First-principles data

crystal  symmetry  case  method  ionization energy [eV]
(001)-oriented monoclinic SrYBS₄ surface  P2₁/m, #11  outermost layer Sr, subsurface S, from the bulk band edges  DFT-HSE06  3.67
(001)-oriented monoclinic SrZnTi₂O₆ surface  C2/c, #15  outermost layer a half layer of O, subsurface a half layer of O, Ti, O, SrZn, O, Ti, 2 O, 2 O and Ti, from the bulk band edges  DFT-r2SCAN  6.40
(112)-oriented tetragonal Cu₄TiSe₄ surface  I4̄2m, #121  outermost layer Ti, subsurface 4 Se, from the bulk band edges  DFT-r2SCAN  4.10
(001)-oriented tetragonal Ba₄As₂Te surface  I4₁/amd, #141  outermost layer a half layer of Te, subsurface 2 Ba, from the bulk band edges  DFT-HSE06  3.30
Zr6O11  Pmm2  (010) surface, ending in Zr3O5 over Zr3O6, from the bulk band edges  DFT-r2SCAN  3.09
(102)-oriented tetragonal SrCuSeF surface  P4/nmm, #129  outermost layer CuF, subsurface SrSe, from the bulk band edges  DFT-r2SCAN  3.70
mawbyite (PbFe₂(AsO₄)₂(OH)₂)  -  (201̄) slab, outermost layer a half layer of PbFe₂, subsurface 2 O, from the bulk band edges  r2SCAN+U  7.32
(101)-oriented orthorhombic BaZrO₃ surface  Imma, #74  outermost layer BaO, subsurface ZrO₂, from the bulk band edges  DFT-r2SCAN  3.96